Simulation summary

adsorbate-free W (110) facet, Cl atom (in Cl2Si; bonded to Si, and to W of the surface) of reacted Si2Cl6 (split into ClSi (on W), Cl2Si (on W) and 3 × Cl (on W)), at a coverage of 0.88/nm² by r2SCAN on r2SCAN+rVV10 geometries (remark: other products may be lower) -> Bader charge on Cl in the ground state -0.69 e, Bader charge on Cl in the core-hole state, including the charge of the hole -0.09 e, adsorbate's uptake of Bader electrons in response to core ionisation (overstates the charge transfer) 0.80
adsorbate-free Ru (0001) facet, Cl atom (bonded to 3 Ru of the surface) of the adsorbed product of the step MoOCl4 → MoOCl3* + Cl*, at a coverage of 0.99/nm² by r2SCAN on r2SCAN+rVV10 geometries (remark: the product may have lower forms) -> Bader charge on Cl in the ground state -0.45 e, Bader charge on Cl in the core-hole state, including the charge of the hole -0.01 e, adsorbate's uptake of Bader electrons in response to core ionisation (overstates the charge transfer) 0.65
clean a-InGaZnO4 slab, Cl atom (in ClMoO2; bonded to Mo) of reacted MoO2Cl2 (split into ClMoO2 (on Ga and O) and Cl (on Zn)), at a coverage of 0.86/nm² by r2SCAN on r2SCAN+rVV10 geometries (remark: one small patch, and a learned potential made the glass; other products may be lower) -> Bader charge on Cl in the ground state -0.43 e, Bader charge on Cl in the core-hole state, including the charge of the hole 0.14 e, adsorbate's uptake of Bader electrons in response to core ionisation (overstates the charge transfer) 0.25
OH/H-terminated Si(100)-(2×1) (one of each per dimer, all OH on the same side of the dimer row), Cl atom (bonded to Si of the surface) of reacted BCl3 (split into BCl2HO (with OH from the slab, with no bond to the surface) and Cl (on Si)), at a coverage of 0.85/nm² by r2SCAN on r2SCAN+rVV10 geometries (remark: other products may be lower) -> Bader charge on Cl in the ground state -0.76 e, Bader charge on Cl in the core-hole state, including the charge of the hole -0.03 e, adsorbate's uptake of Bader electrons in response to core ionisation (overstates the charge transfer) 0.23
bare alpha-Al2O3 (0001), Cl atom (bonded to Si, and to Al of the surface; one of 2 alike) of intact adsorbed Si2Cl6, at a coverage of 0.73/nm² by r2SCAN on r2SCAN+rVV10 geometries (remark: at best metastable, as a reacted form is lower) -> Bader charge on Cl in the ground state -0.75 e, Bader charge on Cl in the core-hole state, including the charge of the hole -0.03 e, adsorbate's uptake of Bader electrons in response to core ionisation (overstates the charge transfer) 0.10, spread of the Cl 2p3/2 initial-state shifts across like atoms (highest minus lowest) 0.11 eV
Mo(110) with half a monolayer of O adsorbed at three-fold hollows in a (2×1) pattern, Cl atom (bonded to Mo; Cl-Mo 2.26 Å) of intact adsorbed MoCl5, at a coverage of 0.89/nm² by r2SCAN on r2SCAN+rVV10 geometries (remark: partly dissociated, with a bond stretched by over 18%; at best metastable, as a reacted form is lower) -> Bader charge on Cl in the ground state -0.46 e
adsorbate-free Al (111) facet, Cl atom (bonded to Al, and to Al of the surface; one of 2 alike) of intact adsorbed AlCl3, at a coverage of 0.91/nm² by r2SCAN on r2SCAN+rVV10 geometries -> Bader charge on Cl in the ground state -0.87 e, Bader charge on Cl in the core-hole state, including the charge of the hole -0.15 e, adsorbate's uptake of Bader electrons in response to core ionisation (overstates the charge transfer) 0.58
added chlorine atom in amorphous Ta2N, in one cell, at the highest saddle of the easiest endless path, with nearby atoms Ta 2.33, Ta 2.45, Ta 2.54, N 2.55, N 2.59, Ta 2.77, Ta 2.79 Å away by r2SCAN (remark: a learned potential made the glass) -> net Bader charge of the chlorine atom -0.89 e, approximate V̄_Cl per atom 12.4 Å³, maximum host-atom displacement (Ta atom) 1.27 Å
clean InP(110) slab, Cl atom (in Cl3Hf; bonded to Hf; Cl-Hf 2.28 Å) of the adsorbed product of the step HfCl4 → HfCl3* + Cl*, at a coverage of 0.68/nm² by r2SCAN on r2SCAN+rVV10 geometries (remark: the product may have lower forms) -> Bader charge on Cl in the ground state -0.55 e, Bader charge on Cl in the core-hole state, including the charge of the hole 0.12 e, adsorbate's uptake of Bader electrons in response to core ionisation (overstates the charge transfer) 0.35
AlN(0001), with three F for every four top Al atoms, Cl atom (bonded to Al of the surface; accepting an H bond from F) of reacted HCl (split into Cl (on Al) and H (on F)), coverage 1.00 per nm² by r2SCAN on r2SCAN+rVV10 geometries (remark: the slab has an unscreened polarization field; other products may be lower) -> Bader charge on Cl in the ground state -0.69 e, Bader charge on Cl in the core-hole state, including the charge of the hole 0.06 e, adsorbate's uptake of Bader electrons in response to core ionisation (overstates the charge transfer) 0.26
Si0.5Ge0.5(100) with Si–OH and Ge–H on every dimer, alternating sides along the dimer row, Cl atom (in ClMoO2; bonded to Mo) of the adsorbed product of the step O-H* + MoO2Cl2 → O-MoO2Cl* + HCl, at a coverage of 0.82/nm² by r2SCAN on r2SCAN+rVV10 geometries (remark: one random arrangement of the alloy; the product may have lower forms) -> Bader charge on Cl in the ground state -0.48 e
clean RuAl(110) slab, Cl atom (bonded to B) of intact adsorbed BCl3, at a coverage of 1.00/nm² by r2SCAN on r2SCAN+rVV10 geometries (remark: at best metastable, as a reacted form is lower) -> Bader charge on Cl in the ground state -0.69 e